Simulation summary

triclinic ZnCrSF5 (P1) was studied in r2SCAN+U, where its electron density of states mass equals 8.4 m_e, its effective density of conduction states at 300 K equals 6.2e+20 per cm³, its distance to the next conduction band of its spin equals 1.30 eV, its distance to the conduction bottom of the other spin equals 0.02 eV, its hole mass equals 16 m_e and its hole density of states mass equals 10 m_e. Rh4AgZn5 (P4/mmm) was studied in r²SCAN, where its mean Bader charge (Rh) equals -0.50 e, its mean Bader charge (Ag) equals -0.20 e and its mean Bader charge (Zn) equals 0.44 e. orthorhombic TiTa2V2B6 (Cmmm) was studied in r²SCAN, where its elastic constant (C44) equals 236 GPa, its elastic constant (C55) equals 277 GPa and its elastic constant (C66) equals 231 GPa. Pd9Au2In (P4/mmm) was studied in r²SCAN, where its absorption of a small sphere in water (400 to 700 nm) equals 20 μm²/μm³ and its absorption of a small sphere in water (700 to 1350 nm) equals 3.9 μm²/μm³.